Computed values

formula & space group & case & functional & remark & γ_surf [J/m^2] \\
\hline
ZrY2As3 (110) surface & I4/mmm & thickness t = 8.4 Å & HSEsol & doubtful: it includes the strain energy of another functional's geometry & 0.76 \\